When the reaction Ir(C2H4)2(Cp)* + O* → Ir(cyclo[CCHCHCHCH])(C2H4)2* + OH* on Ir(100) is calculated with rev-vdW-DF2 (remark: this method missed its lab check; a lower minimum lies just before the saddle; DFT didn't follow the whole path), the E_act vs. separately adsorbed reactants is 0.20 eV.
When the band of the bend of OH bonded to Si (the 2nd highest in wavenumber of 6 such; one mode per cell) at the reacting site before the step Si-O-H* + HfCl4 → Si-O-HfCl3* + HCl (earlier: SiCl4 binds at O-H and loses Cl as HCl, then H2O replaces the grafted group's Cl with OH, releasing HCl (three times)) on α-cristobalite SiO₂(101) surface with 4.9 single silanol groups per nm² (in-plane cell area of 1.6 nm²) is calculated with PBEsol (remark: not checked against measurements; rough, from few k-points), the IR intensity per cell summed over both in-plane directions is 270 km/mol.
We ran B2GP-PLYP-D3(BJ)//ωB97X-D3(BJ) on the gas-phase dissociative ionization e⁻ + Ru(NMe2)2 → Ru(NMe2) + NMe2⁺ (rearranged) + 2 e⁻ (remark: not checked against measurements) and found that its 0 K thermochemical limit for the reaction is 8.76 eV.
When an adsorbed indium cluster of 5 atoms on clean TiC(100) (lowest-energy isomer identified, without surface reaction) is calculated with PBEsol (remark: the same calculation in r2SCAN+rVV10 missed its lab check; a larger cell may hold a lower, longer shape), the average adatom–adatom binding energy per atom of the cluster, isolated-adatom reference (positive = attractive) is 0.46 eV, the dissociation energy for loss of one atom as an isolated adatom is 0.63 eV, the E_bind per atom, free-atom reference (positive = stable) is 2.74 eV and the energy required to break up into separate 3- and 2-atom clusters on the surface is 1.35 eV.
We ran optB88-vdW//rev-vdW-DF2 on Si₂Cl₆* on Si-terminated NbSi₂(101̄2) precovered with 13.7 Si*/nm² (in-plane cell area 1.53 nm²) (remark: the same calculation in rev-vdW-DF2 missed its lab check on clean surfaces; the layer has a lower arrangement that the search missed) and found that its adsorption energy, with more negative values meaning stronger binding is -0.78 eV and its adsorption energy difference from the bare surface (positive if weaker) is -0.11 eV.
When substoichiometric polar Pca2_1 ZrO₂ with uncompensated oxygen vacancies occupying 3.12% of the O sublattice (epitaxially constrained to the polar phase's +2% biaxially strained (111) plane, in its own most stable orientation, Zr₃₂O₆₂ cell) is calculated with LDA (remark: not checked against measurements), the energy referenced to the polar Pca21 film is -0.2 meV per formula unit.
We ran harmonic transition-state theory on RPBE//rev-vdW-DF2 on the reaction Ru(hfac)2(CO)2* → Ru(hfac)(CO)2* + hfac* on Ru(0001) precovered with 3.8 NH per nm² (1.59 nm² cell, hfac: hexafluoroacetylacetonate) (remark: any barrier to entering the layer is left out; DFT didn't follow the whole path; may be too fast, as any rise to the separated fragments isn't counted) and found that its base-10 logarithm of the reaction probability per incident gas molecule at 300 °C, if not blocked by the layer is -21.4.
We ran r2SCAN+rVV10 on hexafluoroacetylacetone (enol) adsorbed on bare wurtzite ZnO(10-10) (molecular adsorbate, areal density 0.75 nm⁻²) (remark: at best metastable, as a reacted form is lower in r2SCAN+rVV10) and found that its q_ads (Bader, net) is -0.20 e and its shift in the local vacuum level above the surface upon adsorption is 0.47 eV.
When the homogeneous gas reaction in which RhCl(PF₃) oxidatively adds CH₃OH to afford RhH(CH₃O)Cl(PF₃) is calculated with PBE0-D3(BJ)//ωB97X-D3(BJ) (remark: the same calculation in ωB97M-V missed its lab check on transition metals' reaction enthalpies), the enthalpy change from reactants to products at 298 K is -37.4 kJ mol⁻¹.
We ran r2SCAN on r2SCAN+rVV10 geometries on a C atom (in C8H20N3W; bonded to 3 H and C; one of 6 alike) of the adsorbed product of the step N-W(NtBu)2(NMe2)* + NH3 → N-W(NtBu)2(NH2)* + HNMe2 (earlier: W(NtBu)2(NMe2)2 binds at N-H and loses NMe2 as HNMe2) on β-Si₃N₄ (0001) facet functionalized with NH₂ at 6.0/nm² and NH at 6.0/nm² (areal coverage of 0.67 per square nanometer) (remark: the product may have lower forms) and found that its ground-state Bader charge of C is -0.02 e, its q_Bader(C) with the core hole (hole charge included) is -1.11 e, its adsorbate's uptake of Bader electrons in response to core ionisation (overstates the charge transfer) is 0.10 and its highest minus lowest initial-state C 1s core-level shift (CLS) among like atoms is 0.26 eV.
We ran r2SCAN on HSE06 geometries on a substitutional Ag dopant in diamond (C) (charge 0, spin 3/2, about Td symmetry, nucleus: C with 3 C at 1.49 Å and 1 Ag at 1.90 Å, 1.9 Å from the atom with the most spin, mean of 4 alike) and found that its atomic spin population (Voronoi partitioning) is 0.413 electrons.
We ran detailed balance with unit sticking on optB88-vdW//rev-vdW-DF2 on CH₃CH₂CH₂N(CH₃)CH₃ on Al/Cu-terminated θ-CuAl₂(101) (remark: the same calculation in rev-vdW-DF2 missed its lab check on binding energies) and found that its log₁₀ of the desorption rate coefficient in s⁻¹ at 200 °C is 5.2, its log₁₀ of the desorption rate coefficient in s⁻¹ at 300 °C is 7.3 and its log₁₀ of the desorption rate coefficient in s⁻¹ at 400 °C is 8.8.
When an ordered monolayer of the aminosilane C22H49NSi (O-H* + R-SiMe2(NMe2) → O-SiMe2R* + HNMe2, R = octadecyl) on Si(111), with one OH on each top Si atom (2.61 molecules/nm², 1 per cell) is calculated with BEEF-vdW on rev-vdW-DF2 geometries (remark: not checked against measurements), the per-molecule reaction energy ΔEr (from the uncoated surface and gaseous reactant, ΔEr < 0 favorable) is -1.68 eV.
When an added Rh atom in a-Ta₃₆Si₁₄N₅₀ (initially placed in the largest voids and relaxed, averaged over sites) is calculated with PBEsol on r2SCAN geometries (remark: not checked against measurements; a learned potential made the glass; the glass settled further at some sites; an estimate, as the glass settled further at some sites), the solution energy relative to bulk Rh is -0.17 eV.
We ran r2SCAN on Pb-doped AlN (P63mc, 2.78% of Al sites substituted, 1.3×10²¹ cm⁻³) (periodic dopants in the neutral charge state, lattice vectors of the r2SCAN-relaxed undoped host, spin-orbit effects omitted) (remark: not checked against measurements) and found that its mean energy of the majority-spin Pb p level in the conduction band (above the valence band edge) is 5.50 eV, its bottom of the majority-spin Pb p level in the conduction band (above the valence band edge) is 5.27 eV, its top of the majority-spin Pb p level in the conduction band (above the valence band edge) is 5.71 eV, its filling of the majority-spin Pb p level in the conduction band is 0.0 % and its share on Pb of the majority-spin Pb p level in the conduction band is 30 %.
We ran LAK on r2SCAN geometries on an O atom (bonded to 3 In and 1 Ga at 2.03 to 2.28 Å) in amorphous In-Ga oxide (In:Ga = 2:1) (defect-free, quenched sample 3) (remark: such values missed their lab check; a learned potential made the glass) and found that its ¹⁷O NMR quadrupolar coupling parameter C_Q is -1.85 MHz.